First-principles data

## ZrPtAu (Pnma)
DFT-PBEsol results
ΔEf: -0.9 eV atom⁻¹

## cubic scandium(III) fluoride
DFT-r2SCAN results
volumetric mass density: 2.59 g/cm^3
energy above the lowest-energy combination of other phases: -4220 meV/atom
cohesive energy of the solid: 5.92 eV atom⁻¹
experiment: density 2.5 g/cm³, cohesive energy 5.86 eV per atom (heats of formation)

## Ra2PdAg (Fm-3m)
r2SCAN+rVV10 results
atomic volume: 33 Å^3/atom

## GaP with a GaAs content of 35% and zinc doping of 10^19.3 cm⁻³, for a growth temperature of 1000 °C and an anion share of 0.45
HSE (33% exact exchange) defect energies in mass action results
remark: in holes, at the solubility limit
base-10 logarithm of the doping limit per cm³: 19.71

## LaAlGe (lanthanum aluminum germanide) (I4₁md), (105) face
DFT-PBE results
specific surface energy: 0.9 J/m2

## K₃VO₄ (tripotassium orthovanadate) (Pnma)
DFT-r2SCAN results
ΔEf: -2.4 eV atom⁻¹

## LaNiBC (P4/nmm), (001) surface
RPBE results
E_ads(N) from RPBE: -0.94 eV
E_ads(O) from RPBE: -0.69 eV
RPBE adsorption energy difference E_ads(N) − E_ads(O): -0.25 eV

## TiGeSi (Fdd2)
DFT-r2SCAN results
atomic volume: 15 Å^3/atom